DFT results

According to DFT-PBEsol, the (010) surface of RbCl2F (Cm) (4.6 Å film) has a surface energy of 0.09 J/m2.
At the hybrid DFT (HSE06) level, Co2 Ni8 Zn1(100) surface (C2/m) (6.1 Å film) (remark: doubtful: it includes the strain energy of another functional's geometry) shows a surface energy of 1.71 J/m2.
According to PET-OMat-S (machine-learned potential), Ge4 Ti3 Zr2(010) surface (P2$_1$/c) (6.9 Å film) has a surface energy of 1.93 J/m2.
At the DFT (r2SCAN) level, F2 Fe2 O1 Se2 Sr2(100) surface (I4/mmm) (8.0 Å film) shows a surface energy of 0.82 J/m2.
According to DFT (r2SCAN), Cu1 Mg1 Pd1 Zr1(110) surface (F-43m) (13.6 Å film) has a surface energy of 1.47 J/m2.
According to DFT (r2SCAN), C1 Hf2 Mg1(11-20) surface (R3m) (6.5 Å film) has a surface energy of 2.04 J/m2.
At the hybrid DFT (HSE06) level, Ti4 W1(010) surface (P2$_1$/m) (6.9 Å film) (remark: doubtful: it includes the strain energy of another functional's geometry) shows a surface energy of 2.29 J/m2.
At the SG4 level, Co6 Nb5 Ta2(10-11) surface (R-3m) (12.6 Å film) (remark: doubtful: it includes the strain energy of another functional's geometry) shows a surface energy of 3.22 J/m2.
At the DFT (r2SCAN) level, the (11-20) surface of SrMnF6 (R-3m) (10.7 Å film) shows a surface energy of 0.27 J/m2.
According to HSE12s, Ag5 Pt7(100) surface (P2/m) (5.9 Å film) (remark: doubtful: it includes the strain energy of another functional's geometry) has a surface energy of 1.54 J/m2.
At the MS0 level, Hf1 In1 Se2(11-20) surface (R3m) (7.2 Å film) (remark: doubtful: it includes the strain energy of another functional's geometry) shows a surface energy of 0.52 J/m2.
At the DFT-PBEsol level, the (11-20) surface of Ta2NbSiC4 (P3m1) (4.9 Å film) shows a surface energy of 2.05 J/m2.
At the EAM (force field) level, the (010) surface of TiMo (Pmmn) (11.0 Å film) shows a surface energy of 1.95 J/m2.
According to DFT (r2SCAN), Cs1 Cu1 F3(101) surface (P4/mbm) (6.7 Å film) has a surface energy of 0.35 J/m2.
At the DFT-PBEsol level, the (100) surface of Ca2Pd3Sb2 (C2/m) (5.0 Å film) shows a surface energy of 0.82 J/m2.
According to DFT-PBEsol, ordered In$_{0.5}$Al$_{0.5}$P(110) surface (I-42d) (4.0 Å film) has a surface energy of 0.69 J/m2.